With SOGGA, we obtain for the (11-20) CoNiCu3 surface (space group R3m) (film thickness 3.7 Å) (remark: doubtful: it includes the strain energy of another functional's geometry) a surface energy per unit area of 2.4 J/m^2.
Calculations on a nanosheet of In2SeS (space group Imm2) (2 ML) with r2SCAN+D3(BJ) yield an average distance from each atom to its closest neighbor of 2.554 angstrom, a vertical distance between the top and bottom atoms of 13.78 angstrom and an average interlayer spacing of 8.366 angstrom.
With HSE, we obtain for the (11-20) ZrAuGa surface (space group P-6m2) (film thickness 8.7 Å) a mean density of states in a window of roughly ±0.2 eV centred on EF of 0.414 states/eV per atom.
With PET-MAD-S 1.6 (machine-learned potential), we obtain for a sheet of ThBrCl (space group P21/m) (1 layer) (remark: doubtful: it includes the strain energy of another functional's geometry) an E_f of -1.9 eV per atom.
With HSEsol, we obtain for the (110) B2 GdCu surface (film thickness 9.7 Å) a mean density of states in a window of roughly ±0.2 eV centred on EF of 0.635 states/eV per atom, a spin polarization ratio near the Fermi energy of 7.66 % and a largest local magnetic moment (spin contribution) of 7.237 μB.
With MACE-MPA-0+D3(BJ) (machine-learned potential), we obtain for Cs4Sb2O5 (space group Cm) a volume per atom of 27 Å³ per atom.
With HSE, we obtain for the (110) Mg5La4Y surface (space group P4/mmm) (film thickness 11.0 Å) a calculated band-gap energy of 0.0 eV.
Experimentally, SnS (Pnma) has an electron affinity of 3.65 eV (single crystal, 300 K, XPS and IPES). Calculations on the (001) surface of SnS (space group P4/nmm) (11.5 Å film) with LDA yield an electron affinity (EA) of 3.6 eV.
Calculations on a neutral lanthanum monovacancy (VLa) in La3MnGaS7 (space group P63) (relative to the pure elements, supercell of 24 atoms) with r²SCAN (remark: not the ground state) yield a defect formation enthalpy ΔHf of 8.2 eV.
With HSE, we obtain for Mn substituting for Ir in Mg4IrPtSn2 (space group P-6m2) (1 in 4) a mean density of states in a window of roughly ±0.4 eV centred on EF of 0.240 states/eV per atom, a spin polarization ratio near the Fermi energy of -23.60 % and a largest local magnetic moment (spin contribution) of 4.068 μB.
Calculations on the (110) Mg2NF surface (space group I41/amd) (film thickness 8.9 Å) with r²SCAN yield a calculated band-gap energy of 1.2 eV.
With GGA-PBEsol, we obtain for the (100) Zr4N5 surface (space group I4/m) (film thickness 14.4 Å) a work function φ of 2.5 eV.